When Si-site Be (Be_Si) in pentatitanium trisilicide in No. 193 is calculated with PBEsol on r2SCAN geometries (remark: not checked against measurements), the solution energy (against bulk Be and bulk Si) is 2.15 eV.
We ran r2SCAN+rVV10 on r2SCAN geometries on an additional Y atom in carbon-doped oxide (SiCOH) with one methyl per Si atom (charge 0, mean over cells' lowest sites) (remark: not checked against measurements; the glass is a bond-switching model) and found that its solution energy (against bulk Y) is 0.74 eV and its solution energy (against a free Y atom) is -3.59 eV.
We ran RPBE on r2SCAN geometries on interstitial Cd in MoC in P-6m2 (remark: not checked against measurements; it pushes an atom of C off its site) and found that its solution energy (against bulk Cd) is 12.02 eV.
When Al-site Sn (Sn_Al) in vanadium aluminum carbide in No. 194 is calculated with PBEsol on r2SCAN geometries (remark: not checked against measurements), the solution energy (against bulk Sn and bulk Al) is 0.44 eV.
We ran RPBE on r2SCAN geometries on Al on Nb's site in NbSi2 in P6222 (rich limits set by the pure elements or spontaneous vacancies, ignoring other compounds) (remark: not checked against measurements) and found that its solution energy (Nb-rich, Al from bulk Al) is 3.05 eV and its solution energy (Si-rich, Al from bulk Al) is 1.47 eV.
We ran PBEsol on r2SCAN geometries on Ni-site Nb (Nb_Ni) in nickel monosilicide in No. 62 (remark: not checked against measurements) and found that its solution energy (against bulk Nb and bulk Ni) is 2.02 eV.
When one He atom in silicon-rich hydrogenated amorphous silicon nitride (SiN:H) with 13% H (modelled as Si52N56H16) (at one cell's lowest site, centred 2.14 Å from the nearest atom of the undisturbed glass, closest contact He to H 2.16 Å) is calculated with PBE0-D3(BJ) on r2SCAN+rVV10 geometries (remark: not checked against measurements; the glass is a bond-switching model), the solution energy (from the free gas, negative if bound) is 0.04 eV.
When interstitial P in VSi2 in P6222 (most stable site, P next to 4 Si and 4 V, P taken from PH3 with release of H2) is calculated with PBEsol on rescaled r2SCAN geometries (remark: not checked against measurements), the solution energy (without zero-point energy) is 3.81 eV and the solution energy (with zero-point energy from r2SCAN) is 3.65 eV.
We ran RPBE on r2SCAN geometries on Cd on N's site in NbN in P-6m2 (remark: not checked against measurements; a structure wasn't relaxed in its final electronic state) and found that its solution energy (against bulk Cd and N2) is 11.77 eV.
We ran r2SCAN on He at a vacancy trap on the O sublattice of ruthenium(IV) oxide in No. 136 (He next to 3 Ru and 1 O, including the vacancy's formation, He taken from He gas, removed O referred to the pure element) (remark: not checked against measurements; run without spin, though r2SCAN would give the crystal moments) and found that its solution energy (without zero-point energy) is 4.67 eV.
We ran r2SCAN on interstitial He in RhSi in Pnma (most stable site, He next to 4 Si and 5 Rh, He taken from He gas) (remark: not checked against measurements) and found that its solution energy (without zero-point energy) is 3.79 eV and its solution energy (with zero-point energy) is 3.92 eV.
We ran PBEsol on r2SCAN geometries on a surplus Mo atom in BPSG with three B and two P atoms per 14 Si atoms (charge +1, Fermi level at mid-gap, mean over cells' lowest sites) (remark: not checked against measurements; the glass is a bond-switching model; this method may prefer other sites) and found that its solution energy (against bulk Mo) is 4.06 eV and its solution energy (against a free Mo atom) is -3.06 eV.
We ran optB86b-vdW on r2SCAN geometries on Rh-site Re (Re_Rh) in rhodium aluminide in No. 221 (remark: not checked against measurements) and found that its solution energy (against bulk Re and bulk Rh) is 1.71 eV.
When Ta-site Ti (Ti_Ta) in Ta2AlC in No. 194 is calculated with RPBE on r2SCAN geometries (remark: not checked against measurements), the solution energy (against bulk Ti and bulk Ta) is -0.65 eV.
We ran PBEsol on r2SCAN geometries on interstitial Fe in Ti2CN in I41/amd (an ordered alloy) (remark: not checked against measurements) and found that its solution energy (against bulk Fe) is 5.88 eV.
We ran RPBE on r2SCAN geometries on In on Ni's site in NiSi2 in Fm-3m (rich limits set by the pure elements or spontaneous vacancies, ignoring other compounds) (remark: not checked against measurements) and found that its solution energy (Ni-rich, In from bulk In) is 4.88 eV and its solution energy (Si-rich, In from bulk In) is 3.94 eV.